The (010) face of NiAu5Cu6 in #65 (t_film = 17.5 Å) was studied in r2SCAN+rVV10, where its vacuum work function equals 5.0 eV.

A (100) film of Ag4In5 (about 10 Å thick, with Sn for the outermost In) was studied in DFT-HSE06, where its vacuum work function equals 4.1 eV.

In the lab, YB4 (phase not stated) shows a work function of 3.45 eV (1890 K, effective work function, approximate, thermionic emission). Within TM, the (101) face of YB4 (yttrium tetraboride) in #127 (t_film = 3.5 Å) is found to have a vacuum work function of 4.0 eV.

The (11-20) face of SnGe3C2 in #156 (t_film = 5.4 Å) was studied in r2SCAN+D3(BJ)+SOC, where its vacuum work function equals 4.6 eV.

Within vdW-DF3-opt2, a (100) slab of HfPd2Cu (t_film ≈ 8 Å, surface ∥ parent {110}_tet, Ni replacing the outermost Cu) is found to have a vacuum work function of 4.6 eV.

The (100) face of HfRhPtIn in #119 (t_film = 6.3 Å) was studied in DFT-r2SCAN, where its vacuum work function equals 4.2 eV.

Within DFT-HSE06, the (010) face of Hf6CN5 in #65 (t_film = 20.4 Å) is found to have a vacuum work function of 2.0 eV.

The (100) face of MoAl in #129 (t_film = 8.0 Å) was studied in DFT-r2SCAN, where its vacuum work function equals 4.1 eV.

The (11-20) face of MnPtAl in #194 (t_film = 6.4 Å) was studied in DFT-PBEsol, where its vacuum work function equals 4.8 eV.

The (101) face of TiRu3Al2 in #123 (t_film = 11.4 Å) was studied in r2SCAN+D3(BJ), where its vacuum work function equals 4.2 eV.

The (110) face of GaAlGe in #216 (t_film = 11.0 Å) was studied in DFT (LDA), where its vacuum work function equals 4.6 eV.

The (010) face of Ti3Ir2NiIn2Al in #38 (t_film = 6.3 Å) was studied in DFT-HSE06, where its vacuum work function equals 4.5 eV.

Within DFT (LDA), the (010) face of Ca6Pd5Ag in #65 (t_film = 22.3 Å) is found to have a vacuum work function of 2.5 eV.

The (100) face of Pd4Ge in #65 (t_film = 6.0 Å) was studied in rev-vdW-DF2, where its vacuum work function equals 5.0 eV.

The (001) face of Mg5Rh4Ga2 in #2 (t_film = 22.4 Å) was studied in DFT-r2SCAN, where its vacuum work function equals 4.4 eV.

Within DFT-PBEsol, the (110) surface of Al2GeTe in I-42d (6.3 Å film) is found to have a vacuum work function of 4.9 eV.

Within DFT-HSE06, the (100) face of CoTe2 (cobalt ditelluride) in #12 (t_film = 9.6 Å) is found to have a vacuum work function of 5.1 eV.

Within DFT (LDA), the (110) face of Ti3Fe2Ga in #123 (t_film = 8.2 Å) is found to have a vacuum work function of 4.5 eV.

Within r2SCAN+D3(BJ)-ATM, Bi substituting for Ta in a sheet of TaTe2 (1 in 12) is found to have a vacuum work function of 5.1 eV.

Within DFT-PBEsol, the (110) surface of Sc3Co2Pd in P4/mmm (6.7 Å film) is found to have a vacuum work function of 3.9 eV.

Within HSE06+D3(BJ), a 2D slab of ZrTiSe2Te2 in #10 (2 ML) is found to have a vacuum work function of 5.0 eV.

Within DFT (LDA), the (010) face of Ir3B2 in #43 (t_film = 9.0 Å) is found to have a vacuum work function of 5.5 eV.

Within vdW-DF3-opt2, a 2D slab of Hf2ZrNbS8 in #6 (1-layer-thick film) is found to have a vacuum work function of 5.7 eV.

The (100) face of Hf3Si in #82 (t_film = 10.8 Å) was studied in DFT-HSE06, where its vacuum work function equals 3.6 eV.